Simulation summary

Q: What does rVV10 give for the (111) face of Ni3Rh [Pm-3m, #221] (8.2 Å thick film)?
A: The WF is 5.31 eV.

Q: What does optB86b-vdW give for Ba3Sr3Ir3Al2Ga [Cm]?
A: The average DOS within approximately ±0.4 eV of the Fermi level is 0.837 states/eV per atom.

Q: What does DFT (r2SCAN) give for Sb_P in BaO8P2Sc [P-3m1, #164] (1-in-6 replacement)?
A: The energy of substitution is 5.72 eV.

Q: What does DFT (PBEsol) give for Mn_Al in NiAs-type aluminum arsenide [P63/mmc, #194] (1-in-18 replacement)?
A: The energy of substitution is 0.48 eV.

Task: estimate the SevenNet-0 (machine-learned potential) result for a neutral Ru vacancy in Ta3WRu2 [P4/mmm] (24-atom cell, from the pure elements).
Answer: formation energy E_f 2.02 eV

Task: estimate the PBEsol+DMFT result for Co3In3Ni4 [P2/m, #10].
Answer: maximum dynamically screened moment of a d shell in the paramagnetic state 1.766 Bohr magnetons and highest instantaneous on-site magnetic moment of the d electrons 1.934 Bohr magnetons

Q: What does DFT (r2SCAN) give for the (10-10) face of InS2Te [R-3m, #166] (10.9 Å thick film)?
A: The WF is 5.33 eV.

Task: estimate the r2SCAN+D4 result for Hg_Na in Cl6Fr2NaTl [Fm-3m, #225] (1-in-4 replacement).
Answer: calculated largest eigenvalue gap in the neighborhood of the Fermi level 1.455 eV and calculated energy gap between occupied and unoccupied states 0.000 eV